How well do first-principles methods describe U6Co (I4/mcm)?

Band gap. Calculations give 0.00 eV with r2SCAN. Measurements give 0 eV (D2_c, a metal, no gap).

Density. Calculations give 18.32 g/cm³ with r2SCAN. In the lab it is 17.7 g/cm³.